DFT results

- atomic hydrogen overlayer on the rhodium (100) surface, A = 1.16 nm²: RPBE//rev-vdW-DF2 mean formation energy per adsorbate (16.3 per nm², against H2(g)) -0.30 eV, mean formation energy per adsorbate (21.5 per nm², against H2(g)) -0.26 eV, mean formation energy per adsorbate (23.2 per nm², against H2(g)) -0.25 eV
- zinc-blende InSb (F-43m), interstitial Pd: r2SCAN+rVV10 with HSE06 band edges (remark: a lower state may be missing; a further charge may be stable; this method missed its lab check) only stable charge 0.00 e
- A-type La2O3, interstitial H atom complexed with a native O interstitial, charge +1, at a 6-fold site of O, C1 symmetry, atom: the defect's H, with 1 O and 3 La as neighbours: r2SCAN on-site force constant (stiffest axis, with all other atoms held) 43.1 eV/Å², on-site force constant (middle axis, with all other atoms held) 4.69 eV/Å², on-site force constant (softest axis, with all other atoms held) 1.02 eV/Å², harmonic zero-point energy with H less that with D 89 meV
- bilayer of SnSSe (S-Sn-Se from the bottom) on ZrSe2 in AbC BaC stacking, site order bottom to top, uppercase = anion, coherently strained layers: HSE06-D3(BJ) on r2SCAN+rVV10 geometries (remark: not checked against measurements) electrostatic potential step (vacuum above minus below) 235.9 mV
- TaN(100) slab (cubic polymorph), initially bare, with O surface coverage of 15.6 atoms per square nanometre, removal of one surface atom as TaO2(g), cell area 0.77 nm²: rev-vdW-DF2//r2SCAN+rVV10 (remark: not checked against measurements; a rebuilt layer, which a real surface needn't reach; an upper bound; r2SCAN+rVV10's magnetism here may be an artefact; the slab may be too thin; the starting surface has a lower form) removal energy (at the easiest site found, with any ligands taken from the surface) 7.76 eV
- Se1 Zn1 (#216), Fe_Zn at the Se core of the 30° Shockley partial dislocation, Burgers vector 1/6⟨112⟩, line direction ⟨110⟩, glide plane (111), lowest-energy core found, one defect per 16.0 Å of line: r2SCAN distance from Fe to its nearest atom (at the core, charge 0) 2.39 Å, Löwdin charge of Fe (at the core, charge 0) 0.99 e, Hirshfeld moment of Fe (at the core, charge 0) 3.48 μB, distance of its best site from the core's centre (charge 0) 0.4 Å, excess Voronoi volume of its best site in the clean core (charge 0) -2.1 %
- amorphous In-Ga-Zn oxide (In:Ga:Zn = 5:1:6), Zn atom (bonded to 5 O at 1.96 to 2.26 Å), defect-free, quenched sample 5: r2SCAN (remark: such values missed their lab check; a learned potential made the glass) quadrupole coupling C_Q of ⁶⁷Zn -22.2 MHz, field-gradient asymmetry η 0.12
- decomposition of CH3CCHC(CH2)O* into CH2CCHC(CH2)O* and H* over Ni/Si-terminated NiSi(010) (lattice constants ordered b < a < c): r2SCAN+rVV10//rev-vdW-DF2 (remark: the same calculation in rev-vdW-DF2 missed its lab check) activation barrier from the adsorbed reactant 1.01 eV
- SiBr3N(CH3)2 bound to the Si-terminated (210) face of HfSi (unit cell with b < c < a): rev-vdW-DF2 (remark: this method missed its lab check) adsorption energy (negative if bound) -1.12 eV, formation energy (against CH4(g), NH3(g), SiH4(g), HBr(g) and H2(g)) -2.07 eV
- hydroxylated monoclinic ZrO2(001), with 7.5 bridging OH per nm², reaction O-H* + WF6 → O-WF5* + HF (first ligand exchange), simulation cell of area 1.07 nm²: r2SCAN+rVV10 highest occupied level of the slab (before the step, relative to vacuum) -7.10 eV, lowest unoccupied level of the slab (before the step, relative to vacuum) -2.71 eV, change in the cell's outward dipole (at the transition state, from the surface before the step) -0.67 e Å
- 3C-SiC (#216), Au dopant on a Si site, overall spin moment 3 μB when the defect charge is 0, 2 μB when it is -1: HISS (remark: the spin is unsure; such values missed their lab check) vertical emission energy if radiative (electron capture at charge 0) 0.53 eV, vertical photoionization energy (electron release from charge -1) 1.07 eV, vertical emission energy if radiative (hole capture at charge -1) 1.68 eV, vertical photoionization energy (hole release from charge 0) 2.22 eV
- AlAs (F-43m) with 6.25% of the Al atoms replaced by Si (1.4×10²¹ cm⁻³), periodic dopants in charge state q = 0, undoped lattice parameters from r2SCAN, w/o SOC: TASK on r2SCAN geometries (remark: not checked against measurements) calculated band gap of the undoped host 2.451 eV
- amorphous In-Ga-Zn oxide (In:Ga:Zn = 3:1:2), O atom (bonded to 3 In; 3.71 Å from the defect) at an O vacancy with one H 2.0 Å away (charge -1; as H on metal; the missing O was bonded to 3 In; the metals nearest to the vacant site are In at 1.7 Å, In at 1.7 Å, In at 2.2 Å, Ga at 3.6 Å and Ga at 3.6 Å): LAK on r2SCAN geometries (remark: such values missed their lab check; a learned potential made the glass; metals trap two of the electrons, and in HSE06 such forms are almost never as stable as charge +1) quadrupole coupling C_Q of ¹⁷O 3.57 MHz
- amorphous In-Zn mixed oxide with a molar In-to-Zn ratio of 1:2, In atom (bonded to 6 O; 2.79 Å from the defect) at interstitial H (charge -1; as a hydroxyl; nearest metals Zn at 2.5 Å, In at 2.8 Å, Zn at 2.9 Å, Zn at 3.1 Å and In at 3.1 Å): LAK on r2SCAN geometries (remark: such values missed their lab check, which had only other elements; a learned potential made the glass; it may ionize in a larger cell; metals trap two of the electrons, and in HSE06 such forms are almost never as stable as charge +1) quadrupole coupling C_Q of ¹¹⁵In -186 MHz
- a-InGaZnO4 at a low density of 5.53 g/cm³, O atom (neighbours Ga at 1.78 Å (which has 4 O), Ga at 1.79 Å (4 O); 2.94 Å from the defect) at interstitial H (charge -1; as H on metal; nearest metals Ga at 1.5 Å, Ga at 2.7 Å, Ga at 2.8 Å, Ga at 3.2 Å and Zn at 3.3 Å): r2SCAN (remark: such values missed their lab check; a learned potential made the glass; usually not the lowest form at this charge; includes a lasting rearrangement of the glass) quadrupole coupling C_Q of ¹⁷O -6.37 MHz, field-gradient asymmetry η 0.43
- single Mo interstitial in densified amorphous SiO2, charge q = 0, average of all cells: r2SCAN (remark: not checked against measurements; the glass is a bond-switching model) barrier to migrate 10 Å from its lowest site 2.43 eV
- the gas-phase dissociative electron attachment e⁻ + Cr(CO)4(CNMe) → Cr(CO)4⁻ + CNMe, CNMe: methyl isocyanide: ωB97M-V//ωB97X-D3(BJ) (remark: not checked against measurements) thermochemical threshold energy at 0 K 0.21 eV
- Al3 In1 P4 (#215), Pt dopant on an In site, alloy with ordered site occupancies: HSE06 (remark: a charge may not be stable) highest stable charge 2 e
- bare InP(110) surface, F atom (bonded to In of the surface) of the adsorbed product of the step WF6 → WF5* + F*, adsorbate coverage of 0.68 per nm²: r2SCAN ΔSCF on r2SCAN+rVV10 geometries (remark: not checked against measurements; the product may have lower forms) core-level F 1s binding-energy shift (relative to F bonded to W in gaseous WF6) -5.94 eV, initial-state part of the F 1s shift (relative to F bonded to W in gaseous WF6) -4.02 eV, final-state (screening) part of the F 1s shift (relative to F bonded to W in gaseous WF6) -1.92 eV
- rhombohedral LaAlO3 (R-3c), vanadium (V, which isn't a vacancy) on Al's site, in its lowest form at each charge: DD-r2SCAN (remark: rough, as the host's stress is far from linear; the supercell may bias an open shell's anisotropy; not checked against measurements) lowest principal value of the elastic dipole (positive if it expands the crystal) (charge +1, Fermi level at the valence band top) 3.4 eV, middle principal value of the elastic dipole (positive if it expands the crystal) (charge +1, Fermi level at the valence band top) 4.5 eV, highest principal value of the elastic dipole (positive if it expands the crystal) (charge +1, Fermi level at the valence band top) 5.6 eV
- amorphous Ga-Zn mixed oxide with a molar Ga-to-Zn ratio of 5:1, Ga atom (bonded to 5 O; to 6 O without the defect; 3.35 Å from the defect) at an O vacancy (charge 0; the missing O was bonded to 3 Ga; nearest metals Ga at 1.5 Å, Ga at 1.5 Å, Ga at 2.0 Å, Ga at 3.2 Å and Zn at 3.3 Å): HSE06 on r2SCAN geometries (remark: such values missed their lab check; a learned potential made the glass) quadrupole coupling C_Q of ⁷¹Ga 25.0 MHz
- C (Fd-3m), As on C's site at the intrinsic stacking fault on (111), charge 0, with its carrier, as in a heavily doped crystal: r2SCAN (VASP) Bader charge of As (on the site nearest the fault plane) 1.6 e, shortest As-C distance (on the site nearest the fault plane) 1.776 Å, displacement of As off its site (on the site nearest the fault plane) 0.01 Å, Bader charge of As (far from the fault) 1.6 e, shortest As-C distance (far from the fault) 1.769 Å, displacement of As off its site (far from the fault) 0.00 Å
- isolated Si atom on suspended monolayer h-BN with one B monovacancy, activated complex for permeation: r2SCAN+rVV10 harmonic wavenumber of the guest with the sheet held still (highest mode) 760 cm-1, harmonic wavenumber of the guest with the sheet held still (2nd highest mode) 759 cm-1, harmonic wavenumber of the guest with the sheet held still (3rd highest mode, negative if imaginary) -1178 cm-1
- Nb_Hf point defect close to the interface of amorphous HfO2 on amorphous SiO2, 0.2 Å into the amorphous HfO2 from interface 2, at a site bonded to 7 O, Fermi level at the VBM of amorphous HfO2, against bcc Nb and hcp Hf: HSE06 (remark: one site in one model; not converged with the cell's size; a hybrid's energy for a metal is a doubtful reference; not checked against measurements) formation energy (charge -1) 7.28 eV, formation energy (charge -2) 12.02 eV
- the gas-phase oxidative addition Rh(C2H4)Cp + SiHCl3 → RhH(SiCl3)(C2H4)Cp: ωB97M-V//ωB97X-D3(BJ) Eckart tunneling factor at the highest transition state (100 °C) 1, Eckart tunneling factor at the highest transition state (200 °C) 1, Eckart tunneling factor at the highest transition state (300 °C) 1, Eckart tunneling factor at the highest transition state (400 °C) 1
- gas-phase reaction GaF3 + CH3CH2OH → Ga(CH3CH2O)F2 + HF: r2SCAN-D4//ωB97X-D3(BJ) reaction enthalpy at 298 K 14.8 kJ/mol
- Mg substituting for Al at the Σ11 (113)[1-10] symmetric tilt grain boundary in L12 Al3Sc, one solute atom per 1.11 nm²: r2SCAN (remark: not checked against measurements) segregation energy from a substitutional site in bulk Al3Sc (negative if bound) (most stable site) -0.16 eV
- amorphous Ga-Zn mixed oxide with a molar Ga-to-Zn ratio of 2:1, Zn atom (bonded to 4 O at 1.90 to 2.25 Å), pristine structure from quench run 6: HSE06 on r2SCAN geometries (remark: such values missed their lab check; a learned potential made the glass) quadrupole coupling C_Q of ⁶⁷Zn 46.7 MHz
- oxidation of the In–As bond in the InAs cluster model In(OH)2(H2O)-AsH2 by Cl2 in aqueous solution, explicit solvation by 3 extra waters, 1 molar etchant, oxidation in more than one elementary step: LC-ωPBE-D3(BJ)/SMD//B3LYP-D4 (remark: this method missed its lab check; the change with temperature is unreliable; another path, with a much lower barrier, may be taken instead; rough, as its top isn't a saddle; the metal has fewer neighbors than in many solids, so may react far more easily than its film; the metal may hold too few waters; ωB97M-V's barriers on metals are below measured ones) log10 of the Eyring rate per bond in s⁻¹ (80 °C, 1 mol/L of etchant) 11.1
- β-Si3N4(0001) surface with 6.0 NH2 groups and 6.0 NH groups per nm², etch step (*N)2(*NH)ZrF + HCl(g) → (*N)2ZrClF···*NH2 (HCl adding across the Zr-N back bond (to *NH); Zr in place of the reacting Si atom; the site also has a dative bond to *NH), in-plane cell area of 1.50 nm²: r2SCAN+rVV10 length of the new Zr-Cl bond in the product 2.57 Å, length of the new N-H bond in the product 1.02 Å
- hydroxylated ZnO (wurtzite) (0001), 5.6 bridging OH/nm^2, reaction O-SnI3* + H2O → O-SnI2(OH)* + HI (co-reactant's ligand exchange; following O-H* + SnI4 → O-SnI3* + HI; the grafted Sn is bonded to two O of the surface; one surface proton has also moved), surface supercell of 1.08 nm²: RPBE//r2SCAN+rVV10 (remark: not checked against measurements; the polar slab has an unscreened field) adsorption energy before reaction (negative if bound) -0.66 eV, reaction energy (from the separated reactants to the separated products, at the best site found) 0.90 eV
- α-cristobalite SiO2(101) slab bearing 4.9 single silanols (≡Si-OH) per square nanometer of surface, gain peak (mostly the O-H stretch of hydrogen-bonded OH bonded to Si; the lower in wavenumber of 2 such) in the infrared difference spectrum (after less before, reacting groups only, field normal to the surface, 20 cm-1 line width) of the step Hf-O-H* + AlMe3 → Hf-O-AlMe2* + CH4 (earlier: HfCl4 binds at O-H and loses Cl as HCl, then H2O replaces the grafted group's Cl with OH, releasing HCl (three times)), simulation cell of 1.6 nm²: r2SCAN+rVV10 (remark: such values missed their lab check in r2SCAN+rVV10; the product may have lower forms) harmonic wavenumber 3105 cm-1